## AlAg4 (Immm)
HSE06 results
calculated energy band gap: 0.0 eV

## ScBiO3 (R-3)
revTPSS results
remark: doubtful: it includes the strain energy of another functional's geometry
formation enthalpy: -2.3 eV/atom

## KCsH2S2 (Pm), +2% (100) biaxial strain, out-of-plane dimension fixed
PBEsol results
calculated energy band gap: 2.9 eV

## K2NaAuF6 (Fm-3m)
WC results
remark: doubtful: a missing or small moment may come from starting with too little spin, or none
N(E) within ~0.2 eV of EF: 0.895 states/eV per atom

## MoS3 (Imma)
r2SCAN results
N(E) within ~0.2 eV of EF: 0.665 states/eV per atom

## Ge2Sc (Fmmm)
r2SCAN results
N(E) within ~0.4 eV of EF: 0.570 states/eV per atom
direction-averaged ωp: 6.215 eV
ρ0λ averaged over transport directions: 10.41 10⁻¹⁶ Ω m²

## Al2CS (P-4m2)
MS2 results
calculated energy band gap: 0.7 eV

## CdRb2F4 (I4/mmm)
PBEsol results
elastic Debye temperature θD: 240.6 K

## La2CoCuC (P4/mmm)
r2SCAN results
ρ0λ along c: 12.88 10⁻¹⁶ Ω m²

## SnMg3O (Pm-3m)
MACE-MPA-0 (machine-learned potential) results
remark: without LO-TO splitting
top zone-centre optical mode: 360 cm-1

## Na3TeF (Pm-3m), -2.4% biaxial strain parallel to (001)
MACE-MPA-0 (machine-learned potential) results
remark: without LO-TO splitting
top zone-centre optical mode: 260 cm-1

## Hg2Cd2MgTe5 (R3m), +2% (0001) biaxial strain, out-of-plane dimension fixed
r2SCAN results
energy relative to the unstrained structure: 7.841 meV per atom
average in-plane normal stress (+ tensile, − compressive): 1.706 GPa

## Sr2La2O2Te3 (C2/m)
PBEsol results
calculated energy band gap: 0.9 eV

## Te3Se5O18 (R3)
r2SCAN results
remark: doubtful: it includes the strain energy of another functional's geometry
ΔH_mix relative to Te4O9 (R-3) and Se4O9 (R-3): 50.33 meV per atom

## CuAg (Pmma)
EAM (force field) results
bulk modulus B: 114 GPa

## ZnCd5S4Se2 (P3m1)
Stillinger-Weber (force field) results
softest optical mode frequency at q = 0 (negative if unstable): 40.00 cm-1

## CdB2SiO6 (R-3), lattice fixed to that of CdB2GeO6
PBEsol results
remark: without LO-TO splitting
top zone-centre optical mode: 1186 cm-1

## PdTiGe (P63/mmc)
PBEsol results
remark: without LO-TO splitting
top zone-centre optical mode: 258 cm-1

## GeBiSe3 (R-3), lattice fixed to that of SiBiSe3
rev-vdW-DF2 results
remark: without LO-TO splitting
top zone-centre optical mode: 299 cm-1

## CoSr2BaSi2O8 (P-3m1)
PBEsol results
second-order elastic constant C44: 36.52 GPa
highest spin magnetic moment among all atomic sites: 2.567 μB
Voigt-Reuss-Hill Poisson ratio ν_VRH: 0.301
longitudinal sound velocity vl (polycrystalline): 5.780 km s⁻¹
polycrystalline shear wave velocity: 3.085 km s⁻¹
elastic Debye temperature θD: 437.3 K

## FeCo2Pt6Ni3 (C2/m)
EAM (force field) results
bulk modulus B: 220 GPa

## YSe2 (C2/m)
PET-OMAD-S+D3(BJ) (machine-learned potential) results
ω_max(Γ) of the simulation cell: 285.2 cm-1

## TiRuGe (P-62m)
SOGGA results
formation enthalpy: -0.7 eV/atom

## MgTe (R-3m), -0.5% biaxial strain in the (0001) plane
r2SCAN+D3(BJ) results
a-axis length: 4.594 angstrom
cell length c: 21.38 angstrom
density ρ: 3.873 g/cm^3
average nearest-neighbor distance: 2.771 angstrom
shortest bond length from Mg to its first coordination sphere: 2.771 angstrom
d_max from Mg to its first coordination shell: 2.884 angstrom
measured: unstrained MgTe (wurtzite, P63mc): density 3.85 g/cm³